Calculated properties

Q: What does PBEsol give for RbAlPBr (space group Cc)?
A: The shortest bond length from Rb to its first coordination sphere is 3.492 Å and the first-shell Rb bond distance (max.) is 3.845 Å.

Q: What does r2SCAN give for Rb6ClBr5 (space group #12)?
A: The shortest bond length from Rb to its first coordination sphere is 3.496 Å and the first-shell Rb bond distance (max.) is 4.158 Å.